Calculated properties

Formula, Space group, Method, Calculated electronic band gap [eV], observed
GaInO3, C2/m, PBE0@PBE, 3.75, "band gap = 3.3 eV (β-Ga2O3 type, approximate)"